TiMo2S8 (space group P-3m1, trigonal), on the lattice of ZrMo2S8; HSE06+D3(BJ); calculated E_g 0.75 eV
SrCaPtCuAl4 (space group C2, monoclinic), Amm2 order; HSE06; calculated E_g 0.00 eV
Cd7HgSeTe7 (space group Pmm2, orthorhombic); HSE06; calculated E_g 1.10 eV
α-germanium monotelluride (space group R3m, rhombohedral), +1.5% shear strain between [1-100] and [11-20]; AM05; calculated E_g 0.32 eV; vs observed: unstrained GeTe (R3m): optical gap = 0.5 eV
SrTaBiO6 (space group P312, trigonal); mBJ; calculated E_g 2.99 eV
B3 beryllium telluride, +2.25% shear strain between [110] and [001]; r2SCANh; calculated E_g 2.72 eV; vs observed: unstrained BeTe (F-43m): band gap = 2.8 eV
Na2La2SbCl5 (space group I4/mmm, tetragonal); r2SCAN+D3(BJ); calculated E_g 0.28 eV
SOBr2 (space group P21/m, monoclinic); HSE06+D3(BJ); calculated E_g 3.40 eV
selenium(IV) oxide (space group P212121, orthorhombic); r2SCAN0; calculated E_g 5.74 eV
WTa5Ag2 (space group P-4m2, tetragonal); HSE06; calculated E_g 0.00 eV
chlorine (space group Cmce, orthorhombic); sX-LDA; calculated E_g 3.47 eV
zirconium disilicide (space group P6422, hexagonal), on the lattice of TaSi2; HSE12s; calculated E_g 0.00 eV; vs observed: unstrained ZrSi2 (Cmcm): band gap = 0 eV (metallic, no gap)